First-principles data

1. methylated a-SiO2 (SiOCH model) with 2.8 Si-CH3 and 1.4 OH per nm², reaction O-H* + SiH2(NEt2)2 → O-SiH(NEt2)2* + H2 (SiH2(NEt2)2 = bis(diethylamino)silane), 1.45 nm² cell, gas at 10 Pa: transition-state theory on ωB97M-V//r2SCAN+rVV10 (remark: r2SCAN+rVV10 missed its lab check on sticking probabilities; one patch of a glass that a learned potential made; the slab may have a lower form; with estimated vibrations) common logarithm of the net per-site reaction rate in s⁻¹ at 150 °C, competition from other reactions ignored -10.4, common logarithm of the net per-site reaction rate in s⁻¹ at 250 °C, competition from other reactions ignored -9.1, common logarithm of the net per-site reaction rate in s⁻¹ at 350 °C, competition from other reactions ignored -8.2, common logarithm of the net per-site reaction rate in s⁻¹ at 450 °C, competition from other reactions ignored -7.5